r²SCAN run on Cu (#225), cleavage fracture on a (111) plane decorated with Bi_Cu substitutional defects, 9.04 Bi atoms/nm² (1 per 2 primitive surface cells), charge-neutral supercell, cleaved between atomic layers 2.06 Å apart (remark: the guests by themselves already part the crystal) finished: cohesive stress at a rigid separation of 0.25 Å = 4.76 GPa, cohesive stress at a rigid separation of 0.45 Å = 6.08 GPa, cohesive stress at a rigid separation of 0.51 Å = 6.07 GPa, cohesive stress at a rigid separation of 0.65 Å = 5.94 GPa, cohesive stress at a rigid separation of 0.9 Å = 5.34 GPa, cohesive stress at a rigid separation of 1.4 Å = 3.30 GPa
r²SCAN run on lithium tantalum oxide LiTaO3 (#161), decohesion at a (01-12) layer of interstitial hydrogen atoms, LiNbO3 structure type, H coverage 7.12 nm⁻² (2 per primitive cell of the plane), neutral supercell, cut at a 1.03 Å interplanar gap, Li and O terminations finished: cohesive stress at a rigid separation of 0.25 Å = 14.4 GPa, cohesive stress at a rigid separation of 0.45 Å = 17.2 GPa, cohesive stress at a rigid separation of 0.65 Å = 16.4 GPa, cohesive stress at a rigid separation of 0.9 Å = 13.7 GPa, cohesive stress at a rigid separation of 1.4 Å = 7.93 GPa, cohesive stress at a rigid separation of 2.2 Å = 2.76 GPa